Computed values

- gas-phase EI fragmentation Mn(CO) + e⁻ → [CO]⁺ + Mn + 2e⁻: PBE0-D3(BJ)//ωB97X-D3(BJ) (remark: not checked against measurements) 0 K thermochemical threshold energy 13.99 eV
- dissociative (e,2e) ionization of gas-phase Ir(C2H4)(CO) to C2H4⁺ and neutral Ir(CO): ωB97M-V//ωB97X-D3(BJ) (remark: not checked against measurements) 0 K thermochemical threshold energy 11.90 eV
- the gas-phase dissociative electron attachment e⁻ + As(SH)2 → As(SH)⁻ + SH: CCSD(T)//ωB97X-D3(BJ) (remark: not checked against measurements) 0 K thermochemical threshold energy 1.16 eV
- gas-phase dipolar dissociation e⁻ + CoBr → Co⁺ + Br⁻ + e⁻: ωB97M-V//ωB97X-D3(BJ) (remark: not checked against measurements; the double hybrid and the other functionals disagree) 0 K thermochemical threshold energy 7.59 eV